According to ωB97X-D3(BJ), gaseous ScH(NMe2)2 (name: bis(dimethylamido)hydridoscandium) has a Hirshfeld charge on the Sc atom of 0.64 e, a Hirshfeld charge on the lone H on the central Sc of -0.26 e and a Hirshfeld charge on each dimethylamido ligand of -0.19 e.